Calculated properties

vacant O site near the boundary between Al2O3 and Al0.25Ga0.75N(0001), 1.1 Å into the amorphous Al2O3 from interface 2, the N face, (000-1), of Al0.25Ga0.75N against Al2O3, total charge +1, reaction: H in the O vacancy → the vacancy + H on a nearby anion by HISS (remark: one path at one site in one model; not checked against measurements) => ΔE‡ (forward) 2.41 eV
an In dangling bond (backed by two As and two O) near the interface of Al2O3 on In-terminated InAs(001), 1.0 Å into the InAs from interface 1, the upper cation-terminated (001) face of InAs against Al2O3, total charge 0, reaction: In• + H2 → In-H + H by HISS (remark: one path at one site in one model; the released atom ends up bonded, not free; may include a change elsewhere in the stack; a carrier stays in the bands, so the reacting atoms have another charge; not checked against measurements) => ΔE‡ (forward) 1.70 eV, barrier height for the reverse reaction 1.00 eV, energy of the final state relative to the initial state 0.70 eV
O vacancy near the amorphous SiO2/amorphous InGaZnO4 interface, 1.2 Å into the amorphous InGaZnO4 from interface 2, total charge +2, reaction: H in the O vacancy + H on a nearby anion → the vacancy + H2 by HISS (remark: one path at one site in one model; the bonds that change differ from those named; an end point may not be fully relaxed; may include a change elsewhere in the stack; more than one step, with one saddle converged; the reactants have a lower arrangement; not checked against measurements) => ΔE‡ (forward) 0.92 eV
O vacancy near the amorphous ZrO2/amorphous SiO2 interface, 1.2 Å into the amorphous ZrO2 from interface 1, total charge +2, reaction: H in the O vacancy + H on a nearby anion → the vacancy + H2 by HSE06 (remark: one path at one site in one model; an end point may not be fully relaxed; more than one step, with one saddle converged; not checked against measurements) => ΔE‡ (forward) 0.58 eV, barrier height for the reverse reaction 1.16 eV
an O vacancy near the interface of Si4O5N2 on Si(001), 1.9 Å into the amorphous Si4O5N2 from interface 1, total charge 0, reaction: Si-Si + H2 → Si-H + H-Si by r²SCAN+rVV10 (remark: one path at one site in one model; not checked against measurements) => ΔE‡ (forward) 1.77 eV, barrier height for the reverse reaction 2.11 eV, energy of the final state relative to the initial state -0.34 eV
O vacancy near the amorphous Al2O3/amorphous InGaZn4O7 interface, 1.4 Å into the amorphous InGaZn4O7 from interface 2, total charge 0, reaction: the O vacancy + H2 → 2 H on its cations by HISS (remark: one path at one site in one model; the reactants have a lower arrangement; not checked against measurements) => ΔE‡ (forward) 0.45 eV, energy of the final state relative to the initial state -1.04 eV
dangling bond of C3≡Si• type near the SiO2 interface with both polar faces of 4H-SiC (model 3), 0.6 Å into the 4H-SiC from interface 1, the Si face, (0001), of 4H-SiC against SiO2, total charge 0, reaction: Si• + H2 → Si-H + H by HSE06 (remark: one path at one site in one model; the released atom ends up bonded, not free; the reactants have a lower arrangement; this method missed its lab check) => ΔE‡ (forward) 0.42 eV, energy of the final state relative to the initial state -1.79 eV
dangling bond of N3≡Ga• type near the Si3N4 interface with both polar faces of GaN, 0.6 Å into the GaN from interface 1, the Ga face, (0001), of GaN against Si3N4, total charge 0, reaction: Ga• + H2 → Ga-H + H by HISS (remark: one path at one site in one model; the released atom ends up bonded, not free; not checked against measurements) => ΔE‡ (forward) 0.61 eV, barrier height for the reverse reaction 1.43 eV, energy of the final state relative to the initial state -0.82 eV
trivalent silicon defect bonded to three oxygen atoms near the SiO2/Si(001) interface in model 2, 2.6 Å into the amorphous SiO2 from interface 1, total charge 0, reaction: Si-H + HCl → Si-Cl + H2 by RPBE (remark: one path at one site in one model; not checked against measurements) => ΔE‡ (forward) 2.12 eV, barrier height for the reverse reaction 2.23 eV, energy of the final state relative to the initial state -0.11 eV
V_O near the a-Al2O3/β-Ga2O3(-201) interface, 1.1 Å into the amorphous Al2O3 from interface 1, total charge +1, reaction: H in the O vacancy → the vacancy + H on a nearby anion by r²SCAN (remark: one path at one site in one model; not checked against measurements) => ΔE‡ (forward) 2.19 eV
an O vacancy near the interface of amorphous HfO2 on amorphous In3GaZn2O8, 0.1 Å into the amorphous HfO2 from interface 1, total charge +1, reaction: H in the O vacancy → the vacancy + H on a nearby anion by r²SCAN (remark: one path at one site in one model; not checked against measurements) => ΔE‡ (forward) 1.40 eV
O vacancy near the interface of HfO2/SiO2 on the (001) surface of Si, 0.3 Å into the Si from interface 1, the upper (001) face of Si against SiO2, total charge 0, reaction: Si-Si + H2 → Si-H + H-Si by r²SCAN+rVV10 (remark: one path at one site in one model; not checked against measurements) => ΔE‡ (forward) 2.36 eV, barrier height for the reverse reaction 1.46 eV, energy of the final state relative to the initial state 0.90 eV
O vacancy near the interface of m-HfO2(001) on a-SiO2, 6.0 Å into the amorphous SiO2 from interface 1, total charge 0, reaction: Si-Si + H2O → Si-OH + H-Si by r²SCAN (remark: one path at one site in one model; may include a change elsewhere in the stack; not checked against measurements) => ΔE‡ (forward) 1.81 eV, barrier height for the reverse reaction 2.48 eV, energy of the final state relative to the initial state -0.66 eV
regular O atom near the interface of amorphous Al2O3 on bixbyite In2O3(001), 3.0 Å into the amorphous Al2O3 from interface 1, total charge +1, reaction: O-H → H on another O, sought towards the channel's middle by HSE06 (remark: one path at one site in one model; not checked against measurements) => ΔE‡ (forward) 0.27 eV, barrier height for the reverse reaction 0.61 eV, energy of the final state relative to the initial state -0.33 eV
near-interface O dangling bond back-bonded to two Hf for amorphous HfO2 on monolayer WSe2, 1.2 Å into the amorphous HfO2 from interface 2, total charge 0, reaction: O-H → bare O + H on a nearby anion by r²SCAN+rVV10 (remark: one path at one site in one model; not checked against measurements) => ΔE‡ (forward) 0.41 eV, barrier height for the reverse reaction 0.20 eV, energy of the final state relative to the initial state 0.22 eV
Si dangling bond (Ge, O, Si back bonds) near the interface in HfO2/SiO2/Si0.75Ge0.25(001) strained to match Si, 0.6 Å into the Si0.75Ge0.25 from interface 1, the upper (001) face of Si0.75Ge0.25 against SiO2, total charge 0, reaction: Si-H → H in one of that atom's back bonds by r²SCAN (remark: one path at one site in one model; the same calculation in HSE06 missed its lab check) => ΔE‡ (forward) 2.13 eV
regular In–O bond near the interface between amorphous InGaZnO4 and amorphous Al2O3 on top of it, 3.3 Å into the amorphous InGaZnO4 from interface 2, total charge 0, reaction: In-O + H2 → In-H + H-O by r²SCAN (remark: one path at one site in one model; may include a change elsewhere in the stack; not checked against measurements) => ΔE‡ (forward) 1.01 eV
SiO2/Si0.75Ge0.25(110) interface with the Si0.75Ge0.25 strained to Si, Si dangling bond (backed by three Si, a centre of the Pb family) near the interface, 0.9 Å into the Si0.75Ge0.25 from interface 1, total charge 0, reaction: Si• + H2 → Si-H + H by r²SCAN (remark: one path at one site in one model; the released atom ends up bonded, not free; the reactants have a lower arrangement; the same calculation in HSE06 missed its lab check) => ΔE‡ (forward) 0.82 eV
In dangling bond (back-bonded to two As and one O) near the HfO2/In-terminated InAs(001) interface, 0.3 Å into the InAs from interface 1, the upper cation-terminated (001) face of InAs against HfO2, total charge 0, reaction: In-H → bare In + H in a nearby bond by RPBE (remark: one path at one site in one model; the bonds that change differ from those named; not checked against measurements) => ΔE‡ (forward) 1.13 eV, barrier height for the reverse reaction 0.23 eV, energy of the final state relative to the initial state 0.91 eV
regular Ga-O bond near the interface of amorphous SiO2 on β-Ga2O3(010), 1.5 Å into the β-Ga2O3 from interface 1, total charge 0, reaction: Ga-O + H2 → Ga-H + H-O by r²SCAN (remark: one path at one site in one model; not checked against measurements) => ΔE‡ (forward) 1.28 eV, barrier height for the reverse reaction 0.72 eV, energy of the final state relative to the initial state 0.56 eV
an O vacancy near the interface of Hf0.5Zr0.5O2/SiO2 on Si(001), 0.1 Å into the amorphous SiO2 from interface 2, the first interface of SiO2 with Hf0.5Zr0.5O2, total charge 0, reaction: the O vacancy + H2 → 2 H on its cations by HSE06 (remark: one path at one site in one model; not checked against measurements) => ΔE‡ (forward) 0.41 eV, barrier height for the reverse reaction 2.56 eV, energy of the final state relative to the initial state -2.16 eV
O vacancy near the amorphous HfO2/amorphous InGaZnO4 interface, 0.5 Å into the amorphous InGaZnO4 from interface 2, total charge 0, reaction: the O vacancy + H2 → 2 H on its cations by HISS (remark: one path at one site in one model; the H2 is bound to the site; the reactants have a lower arrangement; not checked against measurements) => ΔE‡ (forward) 0.08 eV, energy of the final state relative to the initial state -0.86 eV
oxygen vacancy near the interface of germanium (001) with GeO2, 1.9 Å into the amorphous GeO2 from interface 1, total charge 0, reaction: Ge-Ge + H2 → Ge-H + H-Ge by r²SCAN (remark: one path at one site in one model; not checked against measurements) => ΔE‡ (forward) 2.22 eV, barrier height for the reverse reaction 1.74 eV, energy of the final state relative to the initial state 0.49 eV
ordinary oxygen site in the vicinity of the interface of amorphous HfO2 on amorphous InGaZn4O7, 6.7 Å into the amorphous InGaZn4O7 from interface 1, total charge +1, reaction: O-H → H on another O, sought towards the channel's middle by HISS (remark: one path at one site in one model; the start is hardly a minimum; not checked against measurements) => ΔE‡ (forward) 0.05 eV, energy of the final state relative to the initial state -0.21 eV
threefold-coordinated Ga with a dangling bond, bonded to two As and one O, near the interface of Al2O3 on the Ga-terminated GaAs(001) surface, 0.8 Å into the GaAs from interface 1, the upper cation-terminated (001) face of GaAs against Al2O3, total charge 0, reaction: Ga• + HF → Ga-F + H by r²SCAN (remark: one path at one site in one model; the released atom ends up bonded, not free; the start is hardly a minimum; not checked against measurements) => ΔE‡ (forward) 0.00 eV
a Si dangling bond (backed by two N and one O) near the interface of Si2N2O on Si(001), 3.5 Å into the amorphous Si2N2O from interface 1, total charge 0, reaction: Si• + H2O → Si-OH + H by r²SCAN (remark: one path at one site in one model; the released atom ends up bonded, not free; not checked against measurements) => ΔE‡ (forward) 1.12 eV, barrier height for the reverse reaction 1.26 eV, energy of the final state relative to the initial state -0.14 eV
a Si dangling bond (backed by two Si and one Ge) near the interface of HfO2/SiO2 on Si0.5Ge0.5(001) strained to Si, 0.5 Å into the Si0.5Ge0.5 from interface 1, the upper (001) face of Si0.5Ge0.5 against SiO2, total charge 0, reaction: Si• + H2 → Si-H + H by RPBE (remark: one path at one site in one model; the bonds that change differ from those named; the released atom ends up bonded, not free; the same calculation in HSE06 missed its lab check) => ΔE‡ (forward) 1.41 eV, barrier height for the reverse reaction 1.23 eV, energy of the final state relative to the initial state 0.18 eV
dangling bond of N3≡Ga• type near the SiO2 interface with both polar faces of Al0.25Ga0.75N, 0.6 Å into the Al0.25Ga0.75N from interface 1, the metal face, (0001), of Al0.25Ga0.75N against SiO2, total charge 0, reaction: Ga• + H2 → Ga-H + H by HISS (remark: one path at one site in one model; the H2 is bound to the site; the released atom ends up bonded, not free; not checked against measurements) => ΔE‡ (forward) 1.38 eV, barrier height for the reverse reaction 1.29 eV, energy of the final state relative to the initial state 0.09 eV
a Si dangling bond (backed by three C) near the interface of Al2O3 on 4H-SiC(0001), 0.8 Å into the 4H-SiC from interface 1, the Si face, (0001), of 4H-SiC against Al2O3, total charge 0, reaction: Si• + H2 → Si-H + H by r²SCAN (remark: one path at one site in one model; the same calculation in HSE06 missed its lab check) => ΔE‡ (forward) 0.52 eV, barrier height for the reverse reaction 0.08 eV, energy of the final state relative to the initial state 0.44 eV
O vacancy near the interface of SiO2 on Si0.5Ge0.5(001) strained to Si, 0.9 Å into the Si0.5Ge0.5 from interface 1, total charge 0, reaction: Si-Si + H2 → Si-H + H-Si by r²SCAN (remark: one path at one site in one model; the reactants have a lower arrangement; not checked against measurements) => ΔE‡ (forward) 1.40 eV, energy of the final state relative to the initial state -0.65 eV
regular As-As bond near the Al2O3/As-terminated In0.5Ga0.5As(001) interface, 1.2 Å into the In0.5Ga0.5As from interface 1, the upper As-terminated (001) face of In0.5Ga0.5As against Al2O3, total charge 0, reaction: among the atoms of As-As + H2, a step that breaks As-As and H-H and forms As-H and As-H by HSE06 (remark: one path at one site in one model; a more direct path may be much lower; not checked against measurements) => ΔE‡ (forward) 1.02 eV, barrier height for the reverse reaction 0.71 eV
a Ge dangling bond (backed by three Ge) near the interface of Al2O3 on Ge(001), 0.6 Å into the Ge from interface 2, the lower (001) face of Ge against Al2O3, total charge +1, reaction: Ge-H + H in a bond of the channel → bare Ge + H2 by HISS (remark: one path at one site in one model; an end point may not be fully relaxed; more than one step, with one saddle converged; the path dips below its start; the reactants have a lower arrangement; not checked against measurements) => ΔE‡ (forward) 0.90 eV